1. TaC in Fm-3m, brittle cleavage parallel to the (110) crystallographic plane, cleaved with a step, in-plane cell dimensions 4.46 × 6.31 Å: r2SCAN+rVV10 on r2SCAN geometries (remark: not checked against measurements; may depend on the slab's thickness; r2SCAN probably overstates the clean faces' magnetism) relaxed cleavage energy (sum over both faces, most stable structure found in r2SCAN) 5.84 J/m^2
2. amorphous InGaZnO4 with a low mass density of 5.53 g cm⁻³, In atom (bonded to 5 O; 3.29 Å from the defect) at an O vacancy (charge +2; the missing O was bonded to 2 Ga and 3 Zn; nearest metals Zn at 2.1 Å, Ga at 2.2 Å, Zn at 2.4 Å, Zn at 2.4 Å and Ga at 2.8 Å): LAK on r2SCAN geometries (remark: such values missed their lab check, which had only other elements; a learned potential made the glass; includes a lasting rearrangement of the glass) ¹¹⁵In NMR quadrupolar coupling parameter C_Q 183 MHz